Computed values

hafnium diphosphide (HfP₂) [Pnma] / r2SCAN meta-GGA / states at the Fermi level 0.11 per eV per atom
NaCeIn₂Br₆ [R3] / r2SCAN+U / other spins edge below the valence band top 0.46 eV / other spins edge above the conduction band bottom 0.86 eV
TbNi₄As₂ [P4₂/mnm] / r2SCAN meta-GGA / mean Bader basin volume (Tb) 15.4 Å³ / mean Bader basin volume (Ni) 11.9 Å³ / mean Bader basin volume (As) 17.2 Å³
Bi₂AuPuO₈ [P1̄] / r2SCAN+U / site moments (Pu) 1.01 μB
half-Heusler HfRhSb [F4̄3m] / r2SCAN meta-GGA / elastic constant (C11) 241 GPa / elastic constant (C12) 112 GPa / elastic constant (C44) 75.3 GPa
Ni2Al2Se5 [P-3m1] / r2SCAN+rVV10 / elastic constant (C11) 119 GPa / elastic constant (C12) 37.9 GPa / elastic constant (C13) 15.5 GPa / elastic constant (C33) 57.0 GPa / elastic constant (C44) 12.7 GPa / elastic constant (C14) 1.3 GPa
Ni4Ge3As9 [Cm] / r2SCAN meta-GGA / nearest neighbours (Ni–As) 2.34 Å / nearest neighbours (Ni–Ge) 2.37 Å
PuPt₄Au [F4̄3m] / r2SCAN meta-GGA / sizes of spin moments (with spin-orbit coupling, Pu) 4.23 μB / net spin moment (with spin-orbit coupling) 4.08 μB per formula unit